DFT results

When MoO2Cl2 adsorbed on a full inhibitor layer of butylamine (bound by BuNH2 → C4H10N* + ½ H2; 5.6 per nm²) on clean TiN(100) surface (supercell area 1.78 nm², p_gas = 10 Pa) is calculated with transition-state theory on optB88-vdW//r2SCAN+rVV10 (remark: not checked against measurements; it binds more strongly between the inhibitors; with estimated vibrations), the log10 of the equilibrium fractional coverage by the intact molecule at 400 °C, ignoring reactions is -8.1. We ran DD-PBE0 on HSE06 geometries on Cu on Ti's site in rutile TiO2 (P42/mnm) (charge -1, spin 1, about D2h symmetry, nucleus: Ti with 6 O at 1.90 to 1.99 Å, 2.92 Å from the atom with the most spin, mean of 2 alike) (remark: hardly checked against measurements for such a metal) and found that its isotropic hyperfine parameter a for ⁴⁷Ti is 0.82 MHz and its ⁴⁷Ti anisotropic hyperfine coupling b (A∥ = a + 2b) is 0.18 MHz. When the (H_{i}–Si_{Hf}) defect complex in monoclinic HfO2 (charge -1, C1 symmetry, local vibrational mode: the 3rd highest of 6) is calculated with HSE06 at r2SCAN's lattice (remark: its lab check passed, but had no case like this), the ω_harm is 945 cm⁻¹. We ran r2SCAN meta-GGA on interstitial hydrogen atom at an I₁-type stacking fault on (0001) in hexagonal ZnO (P6_3mc) (q = +1) (remark: not checked against measurements) and found that its minimum segregation energy over sites in the planar fault, for the side of the polar fault on which the defect has the lower energy, negative if bound to the fault is -0.015 eV. We ran B2GP-PLYP-D3(BJ)//ωB97X-D3(BJ) on the gas-phase dissociative electron attachment e⁻ + Zr(OtBu)3 → Zr(OtBu)2 + OtBu⁻ (remark: not checked against measurements) and found that its thermochemical onset at 0 K is 3.62 eV. We ran ωB97M-V//ωB97X-D3(BJ) on the MoS + Cl⁻ channel of DEA to gaseous MoSCl (remark: not checked against measurements) and found that its thermochemical onset at 0 K is 0.86 eV. We ran rev-vdW-DF2 on CNH2 adsorbed on Si-terminated tetragonal MoSi2(112) and found that its shortest C–Si bond length between adsorbate and surface is 1.84 Å, its shortest C–Mo bond length between adsorbate and surface is 2.47 Å, its C–N bond length in the adsorbate is 1.38 Å and its N–H bond length in the adsorbate is 1.02 Å. We ran transition-state theory on optB88-vdW//r2SCAN+rVV10 (no better than guessing on published processes) on the initial uptake of HfCl4 after the inhibitor dichlorodimethylsilane (100 Pa; a full layer wherever it stays) on clean W(110) vs. a-Si3N4, σ(NH2) = 4.3 nm⁻², σ(NH) = 4.3 nm⁻² (gas-phase precursor at a pressure of 10 Pa) (remark: r2SCAN+rVV10 missed its lab check on sticking probabilities; first steps on ideal surfaces, not a film's selectivity; one patch of a glass that a learned potential made; the limits are for a further step that takes 1 s or no time; the slab has a lower form; this approach missed its lab check on selectivity; uptake on W(110) is rough) and found that its lower limit of log10 of the uptake-rate ratio W(110)/Si3N4 at 150 °C is 6.3, its lower limit of log10 of the uptake-rate ratio W(110)/Si3N4 at 250 °C is 2.9, its lower limit of log10 of the uptake-rate ratio W(110)/Si3N4 at 350 °C is 0.6, its upper limit of the common logarithm of the uptake rate on W(110) divided by that on Si3N4, 150 °C is 15.2, its upper limit of the common logarithm of the uptake rate on W(110) divided by that on Si3N4, 250 °C is 13.6 and its upper limit of the common logarithm of the uptake rate on W(110) divided by that on Si3N4, 350 °C is 12.3. When the reaction Ru(acac)2(CO)2* → Ru(CH3C(O)CHC(CH2)O)(acac)(CO)2* + H* on Ru(0001) precovered with 1.9 acac per nm² (1.59 nm² cell, acac: acetylacetonate) is calculated with harmonic transition-state theory on RPBE//rev-vdW-DF2 (remark: may be too fast, as any rise to the separated fragments isn't counted; the reactant is unbound in this method, so this means little), the log10 of the rate constant of the forward reaction in s⁻¹ at 200 °C is 10.6, the log10 of the rate constant of the forward reaction in s⁻¹ at 300 °C is 11.0 and the log10 of the rate constant of the forward reaction in s⁻¹ at 400 °C is 11.2. When heavily doped Ge (Fd-3m) with Tl substituting for 1.56% of the host atoms (6.8×10²⁰ cm⁻³) (neutral dopants arranged periodically, fixed undoped r2SCAN cell, without spin-orbit interaction, Ec evaluated at L) is calculated with HSE06 on r2SCAN geometries (remark: this method missed its lab check), the blue shift of the absorption edge is 0.453 eV, the hole Drude effective mass is 0.290 m₀ and the Drude plasma frequency is 1.80 eV. We ran RPBE ΔSCF on r2SCAN+rVV10 geometries on an O atom (bonded to 3 W of the surface) of adsorbed atomic O on bare W(110) (coverage 0.88 per nm²) (remark: not checked against measurements) and found that its O 1s CLS relative to O coordinated to 2 H in an isolated H2O molecule, with the pre-adsorption surface work function added is -4.60 eV. We ran PBEsol + Landauer transport on Co at the symmetric Σ9 (221)[1-10] tilt GB in Cu (fcc) (substitutional at Cu site, 2.61 solute atoms/nm²) (remark: the same calculation in r2SCAN missed its lab check on pure metals' clean boundaries; the solute hardly binds there; the solute's site lies off the boundary plane; the functionals differ widely on the added resistance; what a magnetic solute adds depends strongly on the functional; may not be converged) and found that its RA_doped − RA_clean is 0.243 fΩ m², its specific resistance is 0.489 fΩ m², its electron reflection coefficient R (mean) is 35.8 % and its conductance per area from the Landauer formula is 0.7322 ×10¹⁵ S/m².